First-principles data

Lu on Hf's site next to Ti on Hf's site in monoclinic HfO2 in P21/c (charge +2, spin 3/2, about C1 symmetry, nucleus: Lu with 7 O at 2.14 to 2.29 Å, part of the defect, 3.89 Å from the atom with the most spin) was studied in HSE06 (remark: the isotropic part lacks core polarization), where its principal ¹⁷⁵Lu hyperfine value (smallest in size) equals -12.6 MHz, its principal ¹⁷⁵Lu hyperfine value (middle in size) equals -12.9 MHz and its principal ¹⁷⁵Lu hyperfine value (largest in size) equals -13.9 MHz.
Within DD-r2SCAN, O on N's site next to interstitial H in wurtzite AlN in P63mc (net spin 1 μB at charge +1 and 0 μB at charge 0) (remark: one charge is never the lowest (negative U); such values missed their lab check) is found to have an emission width at 0 K (electron capture at charge +1) of 0.86 eV.
Within r2SCAN + Boltzmann transport, ScPtGa in Pnma (remark: this method missed its lab check) is found to have an electron mean free path at 295 K, as ρλ over the phonon-limited resistivity (along a) of 4.28 nm, an electron mean free path at 295 K, as ρλ over the phonon-limited resistivity (along b) of 5.07 nm, an electron mean free path at 295 K, as ρλ over the phonon-limited resistivity (along c) of 5.57 nm, a current-weighted electron mean free path at 295 K (along a) of 4.94 nm, a current-weighted electron mean free path at 295 K (along b) of 5.55 nm and a current-weighted electron mean free path at 295 K (along c) of 6.43 nm.
Within r2SCAN, Ti diffusion along the Al Σ5(001) twist GB (fcc) (remark: this method missed its lab check; may depend on the cell's width) is found to have an activation energy including any defect formation (along [310]) of 1.88 eV, an activation energy in the easiest direction minus the bulk's of -0.44 eV and an activation energy in the easiest direction minus the bulk's, plus the segregation energy of -0.70 eV.
An O atom (bonded to 3 In and 1 Ga; 3.88 Å from the defect) at an O vacancy holding two H (charge 0; as two H on metals; the missing O was bonded to 4 In; nearest metals In at 2.2 Å, In at 2.2 Å, In at 2.2 Å, In at 2.4 Å and In at 3.7 Å) in In-Ga-O in the amorphous phase (In:Ga at. ratio 3:1) was studied in r2SCAN (remark: such values missed their lab check; a learned potential made the glass; the sign means little, as η is near 1), where its quadrupole coupling C_Q of ¹⁷O equals -3.29 MHz and its field-gradient asymmetry η equals 0.93.
HfO2 in the orthorhombic Pbcn structure with 6.25% Sr and 6.25% W substitution on the cation sublattice (zero pressure, one Hf28Sr2W2O64 SQS) was studied in HSE06 on r2SCAN+rVV10 geometries (remark: not checked against measurements), where its calculated band gap (counting any defect levels) equals 4.38 eV.
Vanadium (V, which isn't a vacancy) on Si's site in zinc-blende SiGe in F-43m (an ordered alloy, charge -1, spin 1, about Td symmetry, nucleus: Ge with 3 Si at 2.38 to 2.39 Å and 1 V at 2.47 Å, 2.47 Å from the atom with the most spin, mean of 4 alike) was studied in r2SCAN on HSE06 geometries, where its net spin on the atom (in its Voronoi cell) equals -0.037 electrons.
Pt(CH2CHCH2)2 adsorbed on Si-terminated PtSi(011) (axes b < a < c) carrying 5.7 preadsorbed I per nm² (simulation cell of 1.58 nm² in the surface plane) was studied in optB88-vdW//rev-vdW-DF2 (remark: a rough estimate, and no saddle), where its energy to press the molecule through the layer, relative to the gas equals 0.88 eV.
B solute at the bcc W Σ13 (431)[-111] STGB (segregant areal density 0.98 nm^-2) was studied in r2SCAN (remark: this method missed its lab check), where its segregation energy from its most stable site in bulk W (negative if bound) (most stable site) equals -3.31 eV.
The reaction Si-O + NH3 → Si-NH2 + H-O of one molecule with one Si-O bond in densified amorphous SiO2 (at one 1.63 Å bond picked for a low product, with the attacked Si bonded to 4 O, and the leaving O to 2 Si at an angle of 138° to the bond) was studied in r2SCAN on r2SCAN+rVV10 geometries (remark: the same calculation in r2SCAN+rVV10 missed its lab check on reaction energies; the glass is a bond-switching model; other bonds change too), where its reaction energy (from the free gas and the empty glass, negative if favourable) equals -0.05 eV.
Within LAK on r2SCAN geometries, an In atom (neighbours O at 2.11, 2.12, 2.13, 2.15 and 2.25 Å; nearest metal Zn at 2.99 Å; 2.02 Å from the defect) at an O vacancy with one H 2.4 Å away (charge 0; as H on metal; the missing O was bonded to 2 In and 2 Zn; the metals nearest to the vacant site are In at 1.8 Å, In at 2.0 Å, In at 2.5 Å, Zn at 2.5 Å and Zn at 2.8 Å) in amorphous InGaZnO_x (In/Ga/Zn molar ratio 5/1/6) (remark: not checked against measurements; a learned potential made the glass; it may ionize in a larger cell; the isotropic part lacks core polarization; this form is never the stable one in HSE06) is found to have an isotropic ¹¹⁵In hyperfine coupling of 736 MHz, a principal ¹¹⁵In hyperfine value (smallest in size) of 691 MHz, a principal ¹¹⁵In hyperfine value (middle in size) of 694 MHz and a principal ¹¹⁵In hyperfine value (largest in size) of 822 MHz.
Ru(dmbd)(CO)3 adsorbed on Al-terminated RuAl(100) precovered with 16.1 H per nm² (1.61 nm² cell, dmbd: 2,3-dimethylbutadiene) was studied in optB88-vdW//rev-vdW-DF2 (remark: the same calculation in rev-vdW-DF2 missed its lab check on clean surfaces), where its adsorption energy (negative if bound) equals -2.48 eV and its change in adsorption energy from the clean surface (positive if weaker) equals -1.04 eV.
Within r2SCAN+rVV10, the reaction Si-O + HBr → Si-Br + H-O of one molecule with one Si-O bond in H-free amorphous silicon oxycarbide with 9 at.% C (Si42C10O64 model) (encounter complex before reaction at one bond chosen for a low-lying saddle point, originally 1.68 Å long, with target Si attached to 3 O and 1 C and departing O to 2 Si at 125° relative to the bond) (remark: the glass is a bond-switching model) is found to have a Bader charge of the attacked Si of 3.14 e, a Bader charge of the leaving O of -1.62 e, a Bader charge of the molecule's Br of -0.17 e and a Bader charge of the transferred H of 0.19 e.
An O atom (bonded to 3 In and 1 Ga; 3.29 Å from the defect) at an O vacancy (charge +2; the missing O was bonded to 2 In and 1 Ga; nearest metals Ga at 2.1 Å, In at 2.2 Å, In at 2.3 Å, In at 3.2 Å and Zn at 3.3 Å) in amorphous InGaZnO_x (In/Ga/Zn molar ratio 3/1/1) was studied in HSE06 on r2SCAN geometries (remark: such values missed their lab check; a learned potential made the glass; includes a lasting rearrangement of the glass), where its quadrupole coupling C_Q of ¹⁷O equals 2.89 MHz.
the reaction CNH2* → NH2* + C* on Al/Cu-terminated θ-CuAl2(101) was studied in r2SCAN+rVV10//rev-vdW-DF2 (remark: not checked against measurements; the surface itself rearranges), where its reaction energy (each species adsorbed separately) equals -0.95 eV.
A substitutional P impurity at the Si site next to a substitutional Sc impurity at the Si site in 4H-SiC in P63mc, #186 (4H polytype, charge +1, spin 1/2, on the quasi-cubic site of Si and the quasi-cubic site of Si, about C1 symmetry, nucleus: Sc with 5 C at 2.09 to 2.93 Å, part of the defect, 2.15 Å from the atom with the most spin) was studied in r2SCAN on HSE06 geometries (remark: transition-metal guests' couplings missed their lab check; rough, as it's sensitive to the k-mesh), where its isotropic ⁴⁵Sc hyperfine coupling a equals 38.2 MHz and its axial ⁴⁵Sc hyperfine coupling b (A∥ = a + 2b) equals 30.1 MHz.
Within PBEsol + Kubo-Greenwood, nickel atoms randomly occupying silicon lattice sites in Ni2Si in Pnma, #62 (defects on 12.0 out of 100 sites in the crystal or 36% of silicon positions, ferromagnetic start, no atomic motion, orientational average, majority and minority spins conducting in parallel) (remark: spin mixing could raise it; a cell changed shape, which a film might not allow) is found to have a residual resistivity of 61.1 μΩ cm and a residual resistivity per defect concentration of 5.1 μΩ cm per % of sites.
A Zn atom (bonded to 5 O; to 4 O without the defect; 2.48 Å from the defect) at interstitial H (charge +1; as a hydroxyl; nearest metals Zn at 2.5 Å, Zn at 2.6 Å, Zn at 2.6 Å, Zn at 2.7 Å and Zn at 2.7 Å) in Ga-Zn-O in the amorphous phase (Ga:Zn at. ratio 1:5) was studied in r2SCAN (remark: such values missed their lab check; a learned potential made the glass; includes a lasting rearrangement of the glass; the sign means little, as η is near 1), where its quadrupole coupling C_Q of ⁶⁷Zn equals -6.8 MHz and its field-gradient asymmetry η equals 0.90.
HCl adsorbed on Si-terminated IrSi(011) (axes b < a < c) carrying 10.2 preadsorbed P per nm² (simulation cell of 1.57 nm² in the surface plane) was studied in rev-vdW-DF2, where its net Bader charge on the adsorbate equals -0.06 e, its work function change on adsorption equals 0.12 eV and its highest harmonic wavenumber of the adsorbate equals 2470 cm-1.
Within LAK ΔSCF on r2SCAN geometries, an O atom (neighbours Ga at 1.83 Å (which has 4 O), Zn at 2.00 Å (5 O), In at 2.38 Å (6 O), In at 2.38 Å (5 O); 2.33 Å from the defect) at an O vacancy (charge +2; the missing O was bonded to 1 In, 1 Ga and 2 Zn; nearest metals Ga at 2.3 Å, Zn at 2.3 Å, Zn at 2.5 Å, In at 2.6 Å and Zn at 3.1 Å) in amorphous InGaZnO_x (In/Ga/Zn molar ratio 3/2/1) (remark: not checked against measurements; a learned potential made the glass; without the cell's charged background, about 0.2 eV higher per unit of positive charge) is found to have a core-level O 1s binding-energy shift (relative to its element's mean in the defect-free film) of 0.46 eV.
Within HISS, 2 H at a regular Si–Si bond near the interface of SiO2 on Si0.75Ge0.25(001) held at the Si lattice constant by strain (distance from interface 1 into the Si0.75Ge0.25: 1.6 Å) (remark: one site in one model; the defect moves or rebonds away from this site; its depth differs with its charge; not checked against measurements) is found to have a binding energy (positive if bound) relative to 2 free H atoms (charge +1 before and after) of 4.93 eV.
Within ωB97M-V/C-PCM//B3LYP-D4, oxidation of Si(SiH3)(OH)2-H at its Si-H bond by H2O2 with added HCl in aqueous solution (cluster model of Si) (+3 explicit H2O, [etchant] = 1 mol/L, preassociated, alternative to the lowest path, single-step oxidation) (remark: this method missed its lab check; probably too high, as this functional overestimates saddles with a long O-O bond) is found to have a Gibbs energy barrier at 25 °C (largest rise from the reactants or any minimum reached first) of 116.8 kJ/mol.
Within LDA, vacancy-compensated Na-doped Pca2₁ HfO2, Na on 6.25% of cation sites and vacancies on 4.69% of O sites (zero pressure, one Hf30Na2O61 SQS) (remark: the polar phase is strongly distorted) is found to have a mean static permittivity (at fixed strain) of 27.5, a static permittivity along the long axis a (at fixed strain) of 19.7, a static permittivity along b (at fixed strain) of 23.9 and a static permittivity along the polar axis c (at fixed strain) of 38.9.
Within ωB97X-D3(BJ), gaseous Cr(CO)4(PF3)⁻ (doublet, anion of: tetracarbonyl(trifluorophosphine)chromium) is found to have a Cr-C distance (center to ligand) of 1.872 Å, a Cr-P distance of 2.079 Å, a smallest C-Cr-C angle of 89 degrees, a largest C-Cr-C angle of 169 degrees, a smallest C-Cr-P angle of 95 degrees and a largest C-Cr-P angle of 97 degrees.